Computed values

formula; symmetry; system; functional; result
CSi3; Pmmn; -; HSEsol; calculated band gap 0.00 eV
ordered Ga0.25Al0.75P0.5Sb0.5; Amm2; -; MN15-L; calculated smallest direct gap 0.922 eV
TaPd; P4/nmm; -1.5% biaxial strain in the (001) plane; HSE06 hybrid DFT; "density of states within about 0.2 eV of the Fermi level 0.331 states/eV per atom; mean Fermi velocity 7.385 10⁵ m/s"
Cd2SiGeP3Bi; P1; -; PET-MAD-S 1.6+D3(BJ) (machine-learned potential); volume 23.9 Å³/atom